Calculated properties

formula; space group; case; method; remark; result
SrTiO3; -; S migration by the vacancy mechanism, tetragonal, on O's site, paired with a vacancy of O, charge +2; DFT-HSE06; this method missed its lab check; migration barrier in all three dimensions 0.87 eV
tetragonal Nb4CuSi (niobium copper silicide); P4/mcc, No. 124; dilute Pd dopant; DFT-r2SCAN; it replaces Cu; "enthalpy of dissolution per solute atom at saturation 0.71 eV; volume change of the host lattice 3.9 Å³ per solute atom"
monoclinic SrTe2F10; C2/c, No. 15; F vacancy (V_F), site 8f at 0.06 0.25 0.55, in the growth that favours it most; r2SCAN+rVV10 with HSE06 band edges; further charges may be stable; E_form (EF at midgap) 0.92 eV
BaS6; Pbca; -; r2SCAN+rVV10; -; formation energy from the elements -0.7 eV atom⁻¹
monoclinic ordered Hf0.5Zr0.5O2; Pc, No. 7; La substituting for Zr adjacent to Ta substituting for Hf (La_Zr–Ta_Hf), an ordered alloy; PBE0; some electrons of La_Zr–Ta_Hf(-4) may be the host's own; (-1/-4) charge transition level above the VBM 5.54 eV
trigonal Bi4In2S9 (bismuth indium sulfide); P-3c1, No. 165; Bi vacancy (V_Bi), site 4d at 1/3 2/3 0.02; DFT-HSE06; further charges may be stable; "(+1/-1) charge transition level above the VBM 0.44 eV; (+1/-1) charge transition level below the CBM 0.82 eV; (-1/-3) charge transition level above the VBM 0.44 eV; (-1/-3) charge transition level below the CBM 0.82 eV"
monoclinic Ag4P2S7; C2/c, No. 15; S interstitial (S_i); DFT-HSE06; -; "(+1/0) charge transition level above the VBM 0.29 eV; (+1/0) charge transition level below the CBM 2.61 eV; (0/-2) charge transition level above the VBM 2.07 eV; (0/-2) charge transition level below the CBM 0.83 eV"
tetragonal BaAg2Ge2 (barium silver germanide); I4/mmm, No. 139; (101) slab, terminated by Ag over Ge; DFT-r2SCAN; -; vacuum work function 4.6 eV
γ-Y2Si2O7; P2_1/c, No. 14; Si interstitial (Si_i), in the growth that favours it most; r2SCAN with HSE06 band edges; further charges may be stable; "formation energy E_f of the defect with charge +4 for a Fermi level at the top of the valence band -9.56 eV; formation energy E_f of the defect with charge +3 for a Fermi level at the top of the valence band -6.24 eV; formation energy E_f of the defect with charge +2 for a Fermi level at the top of the valence band -3.29 eV; formation energy E_f of the defect with charge +1 for a Fermi level at the top of the valence band 0.61 eV; formation energy E_f of the defect with charge 0 for a Fermi level at the top of the valence band 4.96 eV; formation energy E_f of the defect with charge -1 for a Fermi level at the top of the valence band 10.09 eV"
antiperovskite Ce3AlN(100); -; terminated by CeAl over Ce2N; DFT-r2SCAN; -; vacuum work function 2.5 eV
rock-salt NaBr(100); -; terminated by NaBr over NaBr; r2SCAN+rVV10; -; "surface relaxation Δz of the outer Na atoms (relative to the slab center, outward positive) -0.07 angstrom; surface relaxation Δz of the outer Br atoms (relative to the slab center, outward positive) 0.06 angstrom"
ZnWO4; P2/c; interstitial W; DFT-HSE06; further charges may be stable; "(+6/+4) charge transition level above the VBM 1.51 eV; (+6/+4) charge transition level below the CBM 2.87 eV; (+4/+2) charge transition level above the VBM 2.29 eV; (+4/+2) charge transition level below the CBM 2.10 eV; (+2/+1) charge transition level above the VBM 3.12 eV; (+2/+1) charge transition level below the CBM 1.27 eV"
Sm2Ti2O5S2; I4/mmm; Ti on Sm's site; DFT-HSE06; "further charges may be stable; 4f levels left out"; "(+1/0) charge transition level above the VBM 1.04 eV; (+1/0) charge transition level below the CBM 0.93 eV"
defect chalcopyrite ZnGa2Te4; -; Ga–Zn exchange defect, charge: 0; r2SCAN+rVV10; -; formation energy of a close antisite pair 0.25 eV
tetragonal AgCu2NbSe4 (silver copper niobium selenide); P-42m, No. 111; W substituting for Nb (W_Nb); r2SCAN+rVV10 with HSE06 band edges; -; "number of unpaired electrons per defect of charge +1 0.00; number of unpaired electrons per defect of charge 0 1; number of unpaired electrons per defect of charge -1 2"
cubic Sr6TiO8 (strontium titanium oxide); Fm-3m, No. 225; Ti interstitial (Ti_i), in the growth that favours it most; r2SCAN with HSE06 band edges; further charges may be stable; E_form (EF at midgap) -3.43 eV